First-principles data

We ran r2SCAN+rVV10 on α-Th(111) on top of hexagonal AlN(0001)A (remark: this method failed a lab check: work of separation) and found that its work of separation is 3.31 J/m².

We ran r2SCAN+rVV10 on SiO2(001) (P4_12_12) on top of sillenite Bi12GeO20(100), coincidence cell 2 and found that its work of separation is 0.776 J/m², its shortest distance across is 1.63 Å and its interface dipole is 0.839 eV.

We ran r2SCAN+rVV10 on Fm-3m LiCl(100) on F-43m LiZnN(110) and found that its work of separation is 0.484 J/m², its shortest distance across is 1.96 Å and its interface dipole is 0.286 eV.

We ran r2SCAN+rVV10 on bcc Mo(110) on top of orthorhombic AlGaN2(010) [wurtzite (10-10)], coincidence cell 3 (remark: this method failed a lab check: work of separation) and found that its work of separation is 3.21 J/m².

We ran r2SCAN+rVV10 on cubic GaAs(100) on top of tetragonal CaHI(001) and found that its work of separation is 0.315 J/m², its shortest distance across is 3.43 Å and its interface dipole is 0.441 eV.

We ran r2SCAN+rVV10 on hexagonal AuSn(10-11) on top of hexagonal BN(0001), coincidence cell 2 (remark: this method failed a lab check: work of separation) and found that its work of separation is 0.402 J/m².

We ran r2SCAN+rVV10 on hexagonal Co(10-10) on top of orthorhombic PtSi(101) and found that its work of separation is 3.86 J/m², its shortest distance across is 2.20 Å and its contact potential is -0.300 eV.

When tetragonal LaOCl(001) on top of rhombohedral NaYS2(10-14) is calculated with r2SCAN+rVV10, the work of separation is 0.644 J/m², the shortest distance across is 2.68 Å and the interface dipole is 0.430 eV.

When Fm-3m TiN(100) on P6/mmm SrAg5(10-10) is calculated with r2SCAN+rVV10, the work of separation is 1.15 J/m², the shortest distance across is 2.44 Å and the contact potential is -1.33 eV.

When bcc K(110) on top of hexagonal WB2(0001) is calculated with r2SCAN+rVV10, the work of separation is 1.66 J/m², the shortest distance across is 2.87 Å and the contact potential is -4.02 eV.

We ran r2SCAN+rVV10 on cubic NaCl(100) on top of defect chalcopyrite ZnIn2Te4(001), coincidence cell 2 and found that its work of separation is 0.209 J/m², its shortest distance across is 2.71 Å and its interface dipole is -0.846 eV.

We ran r2SCAN+rVV10 on δ-Ni2Si(100) on top of rhombohedral BaTiF6(10-10) (remark: this method failed a lab check: work of separation) and found that its work of separation is 0.661 J/m².

When hexagonal ZnO(11-20) on top of orthorhombic CaTiO3(010) is calculated with r2SCAN+rVV10, the work of separation is 2.27 J/m², the shortest distance across is 1.94 Å and the interface dipole is -0.0314 eV.

We ran r2SCAN+rVV10 on rock-salt NiO(100) on top of hexagonal CuAlO2(10-10) and found that its work of separation is 0.931 J/m², its shortest distance across is 2.20 Å and its interface dipole is 0.386 eV.

We ran r2SCAN+rVV10 on Ta(110) on TiO2-terminated SrTiO3(001) (cubic perovskite structure) (remark: this method failed a lab check: a work of adhesion's change between two substrates) and found that its work of separation is 2.73 J/m², its work of adhesion (at most twice the metal's surface energy) is 2.73 J/m² and its contact angle is 92.6 degrees.

We ran r2SCAN+rVV10 on hexagonal Ti2GaC(0001) on top of orthorhombic MoO3(100) (remark: this method failed a lab check: work of separation) and found that its work of separation is 4.97 J/m².

When rhombohedral GeTe(11-20) on top of rhombohedral Al4C3(0001) is calculated with r2SCAN+rVV10, the work of separation is 0.658 J/m², the shortest distance across is 2.20 Å and the interface dipole is 0.765 eV.

We ran r2SCAN+rVV10 on P-3m1 MgBr2(0001) on P63/mmc TlInS2(0001) and found that its work of separation is 0.154 J/m², its shortest distance across is 3.86 Å and its interface dipole is -0.270 eV.

We ran r2SCAN+rVV10 on R-3m PdCoO2(01-12) on Pm-3m Ti3InN(100) and found that its work of separation is 3.49 J/m², its shortest distance across is 2.06 Å and its contact potential is 1.44 eV.

When I4/mmm WSi2(001) on Cmcm TiSi2(010) is calculated with r2SCAN+rVV10, the work of separation is 3.44 J/m², the shortest distance across is 2.36 Å and the contact potential is 0.838 eV.

We ran r2SCAN+rVV10 on Cmce LaOS(201) on Fm-3m MgO(100) and found that its work of separation is 0.638 J/m², its shortest distance across is 2.10 Å and its interface dipole is 0.0349 eV.

When hexagonal Co(0001) on top of fluorite-type NiSi2(111) is calculated with r2SCAN+rVV10, the work of separation is 3.32 J/m², the shortest distance across is 2.14 Å and the contact potential is 0.380 eV.

When fcc Pt(100) on top of hexagonal Ti2InN(10-10), coincidence cell 3 is calculated with r2SCAN+rVV10, the work of separation is 3.26 J/m², the shortest distance across is 2.48 Å and the contact potential is 1.88 eV.

We ran r2SCAN+rVV10 on Fm-3m TiN(100) on Fm-3m ErAs(100) and found that its work of separation is 0.930 J/m², its shortest distance across is 2.67 Å and its contact potential is -1.23 eV.

We ran r2SCAN+rVV10 on Fd-3m MgAl2O4(110) on P31c Si3N4(10-10) and found that its work of separation is 3.14 J/m², its shortest distance across is 1.62 Å and its interface dipole is -1.95 eV.

We ran r2SCAN+rVV10 on 4H SiC(10-10) on top of hexagonal GaN(10-10) and found that its work of separation is 2.61 J/m², its shortest distance across is 1.58 Å and its interface dipole is 0.583 eV.

When Pnma Nb2C(201) on Fm-3m Ar(111) is calculated with r2SCAN+rVV10 (remark: this method failed a lab check: work of separation), the work of separation is 0.176 J/m².

We ran r2SCAN+rVV10 on fcc Pt(110) on top of rhombohedral SrNiF6(11-20) (remark: this method failed a lab check: work of separation) and found that its work of separation is 1.29 J/m².

When tetragonal InGaAs2(100) [zincblende (110)] on top of tetragonal ZnSnAs2(110) is calculated with r2SCAN+rVV10, the work of separation is 1.57 J/m², the shortest distance across is 2.43 Å and the interface dipole is 0.0604 eV.

We ran r2SCAN+rVV10 on I4/m Ti5Te4(100) on R-3m Ba3As2O8(0001) (remark: this method failed a lab check: work of separation) and found that its work of separation is 0.201 J/m².

When P63/mmc Zn(0001) on Fm-3m CaO(100) is calculated with r2SCAN+rVV10 (remark: this method failed a lab check: work of separation), the work of separation is 0.727 J/m².

We ran r2SCAN+rVV10 on orthorhombic CoGe2(110) on top of trigonal MgCl2(0001) (remark: this method failed a lab check: work of separation) and found that its work of separation is 0.236 J/m².